Simulation summary

## bare cubic TaN(100), distorted versus amorphous SiO2 with 4.1 OH per nm², initial uptake of trichloro(cyclopentadienyl)hafnium with no inhibitor, precursor at 10 Pa
transition-state theory on r2SCAN+rVV10 (no better than guessing on published processes) results
remark: this method missed its lab check on sticking probabilities; first steps on ideal surfaces, not a film's selectivity; one patch of a glass that a learned potential made; the slab has a lower form; this approach missed its lab check on selectivity; uptake on SiO2 may be too low; uptake on TaN(100) may be too high
log10 of the uptake rate on TaN(100) over that on SiO2 (150 °C): 1.2
log10 of the uptake rate on TaN(100) over that on SiO2 (250 °C): 2.2
log10 of the uptake rate on TaN(100) over that on SiO2 (350 °C): 2.8